{"formula": "niggliite (PtSn)", "case": "(11-20) surface, slab thickness = 8.2 Å", "xc": "DFT-PBEsol", "⟨d_NN⟩ [Å]": 2.673, "vertical distance between the film's topmost and bottommost nuclei [Å]": 6.312, "shortest interatomic distance [Å]": 2.644}
{"formula": "LaRhGe3(100) slab", "sg": "I4mm", "case": "slab thickness = 4.5 Å", "xc": "DFT-PBE", "specific surface energy [J/m^2]": 0.97}
{"formula": "SnSiGe2", "sg": "I-42d", "case": "(110) surface, 8.4 Å film, hydrogen-capped", "xc": "DFT-PBE", "valence band maximum below the vacuum level [eV]": 4.59}
{"formula": "WHfSTe3", "sg": "P3m1", "case": "In_Hf, 1 out of 4", "xc": "rev-vdW-DF2", "substitution energy E_sub [eV]": 2.81}
{"formula": "Cd2Zn3Se2Te3", "sg": "R3m", "case": "P substituting for Te (next to 1 Cd and 3 Zn), 11.1% P", "xc": "DFT-PBE", "remark": "doubtful", "lattice constant c [Å]": 53.79}
{"formula": "W", "case": "(111)-oriented film, with a thickness of about 7 Å", "xc": "DFT-PBEsol", "unit-cell parameter a [Å]": 4.459, "⟨d_NN⟩ [Å]": 2.587, "distance between the outermost atomic planes [Å]": 5.887}
{"formula": "WMoS3Se", "sg": "Pm", "case": "sheet, 1 layer", "xc": "GLLB-SC", "directionally averaged hole effective mass (harmonic mean) [m_0]": 0.510}
{"formula": "HgCd2S2Se(11-20) slab", "sg": "P3m1", "case": "slab thickness = 6.4 Å", "xc": "DFT-HSE06", "calculated minimum vertical band gap [eV]": 2.190}
{"formula": "TiGe2", "case": "(010) film, about 11 Å thick, with Si for the outermost Ge", "xc": "DFT-PBEsol", "electronic density of states near the Fermi level (within about 0.2 eV) [states/eV per atom]": 0.537}
{"formula": "zinc-blende GaSb", "sg": "F-43m", "xc": "PET-OMAD-S (machine-learned potential)", "bulk modulus B_0 [GPa]": 48, "measured": "bulk modulus = 57 GPa (zincblende)"}
{"formula": "TiCrSe2", "sg": "P-3m1", "xc": "PET-OMat-S (machine-learned potential)", "bulk modulus B_0 [GPa]": 72}
{"formula": "CaAg(001) slab", "sg": "Cmcm", "case": "slab thickness = 9.1 Å", "xc": "DFT-r2SCAN", "calculated energy band gap [eV]": 0.00}
{"formula": "LiI(110) slab", "sg": "Fm-3m", "case": "slab thickness = 4.3 Å", "xc": "DFT-PBE", "specific surface energy [J/m^2]": 0.10}
{"formula": "BaSrAg4O4", "sg": "I-4m2", "xc": "DFT-PBEsol", "CBM effective mass [m_0]": 0.54}
{"formula": "CdZnSb3I(010) slab", "sg": "Cc", "case": "slab thickness = 10.0 Å", "xc": "DFT (LDA)", "valence band maximum below the vacuum level [eV]": 4.90}
{"formula": "WMoS2Se2", "sg": "P3m1", "case": "neutral S_Mo, periodic cell with 24 atoms", "xc": "PBE+D3(BJ)", "mean outward NN displacement Δr around the defect [Å]": 0.084, "largest host-atom relaxation distance [Å]": 0.133}
{"formula": "Bi4Sb2Te9", "sg": "C2/m", "case": "sheet, 1 layer", "xc": "PBE+D3(BJ)", "valence band maximum below the vacuum level [eV]": 5.13}
{"formula": "TaGa3", "case": "(100)-oriented film, ~10 Å thick, outermost Ga replaced by Al", "xc": "DFT-PBEsol", "workfunction [eV]": 4.50}
{"formula": "SnPb3Si4C5Ge3", "sg": "Pm", "xc": "DFT-r2SCAN", "enthalpy of formation [eV/atom]": 0.61}
{"formula": "YCu(110) slab", "sg": "Pm-3m", "case": "slab thickness = 14.5 Å", "xc": "DFT-PBEsol", "specific surface energy [J/m^2]": 1.20}
{"formula": "beta-HgS", "sg": "F-43m", "xc": "PET-MAD-S 1.6 (machine-learned potential)", "VRH shear modulus G [GPa]": 11.65, "E_VRH [GPa]": 32.58, "elastic constant C11 [GPa]": 61.07, "elastic constant C12 [GPa]": 50.05, "elastic constant C44 [GPa]": 19.12, "polycrystalline Poisson's ratio ν (Hill average)": 0.399, "measured": "C11 = 81.3 GPa (β, 300 K), C12 = 62.2 GPa (cubic), C44 = 26.4 GPa (cubic)"}
{"formula": "TaSi3C4", "sg": "P-43m", "xc": "BLYP", "remark": "doubtful", "electronic density of states near the Fermi level (within about 0.4 eV) [states/eV per atom]": 0.392}
{"formula": "Cu", "case": "(0001)-oriented film, ~10 Å thick, outermost Cu replaced by Co", "xc": "DFT-PBEsol", "workfunction [eV]": 5.29}
{"formula": "HfSeTe", "sg": "P-3m1", "case": "nanosheet, layer count 1", "xc": "PBE+D3(BJ)", "⟨d_NN⟩ [Å]": 2.740, "distance between the outermost atomic planes [Å]": 3.369, "unit-cell parameter a [Å]": 3.817}